Compound	Space group	Theory	Formation energy [eV/atom]
Ba2SnWO6	R3, No. 146	r2SCANh	-2.49